DFT results

Pd on Cu's site in amorphous Cu50Ta50 (mean over sites) was studied in r2SCAN meta-GGA (remark: not checked against measurements; a learned potential made the glass; only 2 sites gave a value; sites were chosen for an easy hop of the host's atom), where its binding energy to a neighbouring Cu vacancy (positive if they attract) equals 0.04 eV and its barrier to hop into a neighbouring Cu vacancy equals 0.70 eV.